Computed values

crystal; case; method; remark; ε_vert(0 → +1) − E_VBM of 4H-SiC [eV]; lattice relaxation energy following the vertical 0 → +1 transition [eV]; 1D configuration coordinate offset ΔQ, charge states +1/0 [amu^½ Å]
interstitial H near the interface of SiO2 on 4H-SiC(1-100); 0.1 Å into the 4H-SiC from interface 1, bonded to 1 O at charge +1, bonded to 1 O at charge -1; hybrid DFT (HSE06); "one site in one model; its depth differs with its charge; this method missed its lab check; includes rebonding"; 0.06; 2.08; 9.2